First-principles data

According to rev-vdW-DF2//r²SCAN+rVV10, the etch step (*Si)GeF3 + HF(g) + H2O(g) → *SiH + GeF4(g) + H2O(g) (HF breaking the last Ge-Si back bond, with H2O as the proton's relay) on Si(111) with every top Si atom bearing a single H (cell area 1.15 nm²) (remark: r2SCAN+rVV10 missed its lab check on barriers) has an intrinsic activation energy (relative to the adsorbed reactant) of 1.93 eV, a relative energy of the transition state, with the separated reactants as zero of 1.03 eV and a reverse barrier from the adsorbed products of 1.18 eV. At the rev-vdW-DF2 level, the reaction Hf(N(CH3)2)2(NH)* → Hf(N(CH3)2)2N* + H* on Hf/N-terminated HfN(100) (remark: this method puts whole depositions too far uphill; the program warned about an electronic state) shows a reaction energy relative to isolated adsorbed species, without coadsorbate interactions of -0.07 eV. According to rev-vdW-DF2, adsorbed cyclopentadiene (C5H6) on Rh(111) has a ΔZPE_ads of 0 eV, a net Bader charge of the adsorbate of -0.11 e, an adsorption-induced work function change at a coverage of one adsorbate per 1.01 nm² of -0.88 eV and a highest harmonic vibrational frequency of the adsorbate of 3071 1/cm. At the B2GP-PLYP-D3(BJ)//ωB97X-D3(BJ) level, gaseous WF5(NHtBu) (name: (tert-butylamido)pentafluorotungsten) (remark: not checked against measurements; the ion is at best metastable) shows an IE_ad of 9.43 eV.